Q: What does PBEsol give for MgScIrCu [F-43m]?
A: The V/N is 15.6 Å^3/atom.

Task: estimate the LDA result for TiPtPd2 [P4/mmm] (remark: without LO-TO splitting).
Answer: highest-frequency Γ mode without LO–TO splitting 221 1/cm

Q: What does AM05 give for Si$_{2}$Ge$_{3}$ [Imma] (remark: doubtful: it includes the strain energy of another functional's geometry)?
A: The ΔE$_{f}$ is 0.02 eV atom⁻¹.

Task: estimate the rev-vdW-DF2 result for TiCu$_{2}$Ga [P4/mmm].
Answer: V/N 13.9 Å^3/atom

Task: estimate the PBEsol result for Cr$_{3}$N$_{2}$ [R-3m] (-2.4% [1-100] uniaxial strain, lateral dimensions fixed).
Answer: lowest optical-branch frequency at the BZ center (negative for an imaginary mode) 183.4 1/cm

Q: What does HSE06+D3(BJ) give for ZrTi$_{2}$S$_{5}$Se [P3m1]?
A: The lowest optical-branch frequency at the BZ center (negative for an imaginary mode) is 35.97 1/cm.

Q: What does r2SCAN give for LaZrPO6 [P312]?
A: The static dielectric constant is 22.0.

Task: estimate the MACE-MPA-0+D3(BJ) (machine-learned potential) result for Sb2SO6 [C2/c] (remark: without LO-TO splitting).
Answer: highest-frequency Γ mode without LO–TO splitting 1103 1/cm